Computed values

| formula | case | functional | remark | energy separation from the monolayer WSe2 VBM up to the (+1/-1) transition level [eV] | energy separation from the monolayer WSe2 VBM up to the (-1/-2) transition level [eV] |
|---|---|---|---|---|---|
| Se vacancy with added F near the interface of amorphous HfO2 on monolayer WSe2 | 1.6 Å inside the WSe2 monolayer, measured from interface 1 | HISS | one site in one model; includes a wider rearrangement of the stack; its depth differs with its charge; the same calculation in HSE06 missed its lab check | 0.32 | 1.17 |